We ran DFT (r2SCAN) on Cd1 Ra1 Sb2 Sr1 [Cmc21, #36] and found that its mean atomic volume is 36.9 Å³ per atom.

We ran DFT (r2SCAN) on C7 Hf3 Ti4 [R-3m, #166] and found that its heat of formation is -1.04 eV per atom.

We ran DFT-PBEsol on Bi substituting for Sn in SnGeSi4 [I-4m2] (1 in 5) (remark: doubtful) and found that its energy of substitution is 1.02 eV.

We ran DFT-PBEsol on In substituting for Zn in ordered Hg0.75Zn0.25S0.25Te0.75 [R3m, #160] (1 out of 4) and found that its computed HOMO-LUMO gap is 0.000 eV.